Calculated properties

Q: What does r2SCAN+rVV10 give for a free-standing (100) film of 4 cation layers cut from body-centred tetragonal (P42/mnm) ZnO (5.5 x 5.5 x 3.3 Å reference cell for hkl, uncovered surfaces) (remark: not checked against measurements)?
A: The interlayer separation Δz between cation planes 1 and 2 (plane 1 at the surface, two-face average) is 2.613 angstrom and the interlayer separation Δz between cation planes 2 and 3 (plane 1 at the surface, two-face average) is 2.690 angstrom.

Q: What does PBEsol on HSE06 geometries give for interstitial F next to interstitial F in α-quartz SiO2 (space group P3221) (charge -1, spin 1/2, about C1 symmetry, nucleus: F with 1 Si at 1.66 Å, part of the defect, 3.49 Å from the atom with the most spin) (remark: this charge is never the stable one; HSE06, which gave the structure, may spread the hole too far)?
A: The local spin population from Voronoi analysis is 0.023 electrons.